According to r²SCAN, Mo2Ga4Al3 [C2/m] has a V/N of 15 A^3/atom.
At the r²SCAN level, Na2CuRhCl6 [R3] shows a V/N of 21 A^3/atom.
According to r²SCAN+U, NaAc2MnO6 [P2_1/c] has a V/N of 13 A^3/atom.
According to r²SCAN+rVV10, ZnGa2Te2S2 [P1] has a V/N of 25 A^3/atom.